C6MoSi2Ti3 in C2, (001) biaxial strain, ε_∥ = +2%, ε_⊥ = 0 | DFT-PBEsol | electronic density of states near the Fermi level (within about 0.4 eV) 0.471 states/eV per atom | strain energy E_s 11.89 meV per atom | half-trace of the in-plane stress tensor (compression negative) 7.582 GPa
Ni4MgGe in P-6m2 | DFT-PBEsol | electronic density of states near the Fermi level (within about 0.2 eV) 0.627 states/eV per atom
Ga3GdIr2 in Cmcm | PBE+U | magnetization M 0.00 μB per atom
IrNiPt2Si4 in Pm, -0.5% (010) biaxial strain | DFT-PBEsol | cell length a 5.354 angstrom | lattice parameter b 3.529 angstrom | c lattice constant 5.867 angstrom | crystal density 11.29 g cm⁻³ | average nearest-neighbour interatomic distance 2.364 angstrom | d_min(Pt–first shell) 2.404 angstrom
SSeZn2 in P3m1 | GW (G₀W₀@PBE) | calculated lowest direct bandgap 2.825 eV
SrAl2SnO6 in R32 | DFT-PBEsol | average electron effective mass 0.26 m0
KLaO6Zr2 in I-42m, -2.4% (001) biaxial strain | DFT (r2SCAN) | cell length a 5.608 angstrom | c lattice constant 8.564 angstrom | crystal density 5.627 g cm⁻³ | average nearest-neighbour interatomic distance 2.184 angstrom | d_min(K–first shell) 2.774 angstrom | distance from potassium to the furthest atom in its first coordination sphere 3.528 angstrom
AsNbP3W in Cm, -1.2% (001) biaxial strain | PET-OMAD-S (machine-learned potential) | V/N 15.3 Å^3/atom
MgSiSr in P4/nmm | DFT-PBEsol | crystal density 3.077 g cm⁻³ | average nearest-neighbour interatomic distance 2.953 angstrom | cell length a 4.490 angstrom | c lattice constant 7.496 angstrom | mean bond length between the Sr site and its 9 nearest neighbours 3.346 angstrom
Hf3ZrO8 in C2/m, -3% biaxial strain in the (001) plane | DFT (LDA) | distance from oxygen to the furthest atom in its first coordination sphere 2.071 angstrom | out-of-plane strain normal to (001) 3.805 %
HfSn3Te8 in P2/m | PBE+D3(BJ) | mean bond length between the Te site and its 3 nearest neighbours 2.966 angstrom
Ba2ZrTiO6 in P4/mmm, -4.5% biaxial strain in the (001) plane, other dimensions held | DFT-PBE (remark: doubtful) | strain energy E_s 79.28 meV per atom
LaPt5 in P6/mmm, +1.5% biaxial strain in the (0001) plane | DFT-PBEsol (remark: doubtful) | electronic density of states near the Fermi level (within about 0.2 eV) 0.650 states/eV per atom
Ga2InLuO6 in Cm | DFT-PBE | V/N 12.5 Å^3/atom
Ge3Si2Sn in P3m1, +0.5% uniaxial deformation along [0001] | DFT (LDA) | average lateral strain -0.091 %
MoO6W in P2_1/m, P21/m atomic arrangement with 33% mixed pairs | DFT (LDA) (remark: doubtful: it includes the strain energy of another functional's geometry) | ΔH_f -2.27 eV/atom
Nb3MoS7Se in P3m1 | GFN1-xTB (tight binding) (remark: doubtful: it relaxed to a cell whose proportions differ from the given one's by over 8%) | electronic density of states near the Fermi level (within about 0.4 eV) 0.741 states/eV per atom
WMo in Cmme | DFT-PBE | electronic density of states near the Fermi level (within about 0.2 eV) 0.552 states/eV per atom | average Fermi velocity 7.269 10⁵ m/s
N2NbTa in P3m1 | SCAN | electronic density of states near the Fermi level (within about 0.2 eV) 0.235 states/eV per atom | average Fermi velocity 3.362 10⁵ m/s
Pb5SSe2Te2 in R3m, -1.2% (0001) biaxial strain | DFT-PBEsol | strain energy E_s 1.964 meV per atom | half-trace of the in-plane stress tensor (compression negative) -0.871 GPa
CoNiPdPt in Cmmm, +1.5% uniaxial deformation along [001] | DFT-PBE | V/N 13.5 Å^3/atom
Ge2HfTi in P2_1/m | PBEsol+D3(BJ) | DOS at E_F 0.182 states/eV per atom
Mo2W3 in C2/m | DFT-PBEsol | crystal density 15.85 g cm⁻³ | average nearest-neighbour interatomic distance 2.719 angstrom | cell length a 12.96 angstrom | lattice parameter b 4.458 angstrom | c lattice constant 2.722 angstrom | conventional-cell β 98.03 deg
3C-germanium carbide, -0.75% (110) biaxial strain | DFT-PBEsol (remark: without LO-TO splitting) | maximum zone-center phonon frequency (no LO-TO splitting) 674 cm-1
MgCdPb2O4 in I4mm, -0.8% biaxial strain in the (001) plane | r2SCAN+rVV10 | hole effective mass (harmonic mean over directions) 1.136 m0 | strain energy E_s 1.102 meV per atom | half-trace of the in-plane stress tensor (compression negative) -1.265 GPa
Si2Sn in Imm2, lattice fixed to that of GeSi2 | DFT-PBEsol | average nearest-neighbour interatomic distance 2.312 angstrom | mean bond length between the Sn site and its 4 nearest neighbours 2.454 angstrom
Li2GeS3 (lithium metathiogermanate) in Cmc2_1 | DFT (LDA) | average electron effective mass 0.68 m0
Cu2O (red copper oxide) in Pn-3m | DFT-PBE | calculated lowest direct bandgap 0.419 eV [expt.: band gap = 2.0 eV (0 K)]
NbWO5 in Amm2, -1.2% biaxial strain in the (001) plane | DFT-PBEsol | distance from niobium to the furthest atom in its first coordination sphere 1.987 angstrom | out-of-plane strain normal to (001) 1.056 %
RuIrSi2 in P21, on the lattice of RuNiSi2 | DFT-PBE | calculated E_gap 0.00 eV
Mn2SSe in R-3m | DFT-PBEsol (remark: without LO-TO splitting) | maximum zone-center phonon frequency (no LO-TO splitting) 252 cm-1
HfZr2NbO8 in Amm2 | SevenNet-l3i5 (machine-learned potential) | lowest ω_opt(Γ) (< 0 if imaginary) 62.39 cm-1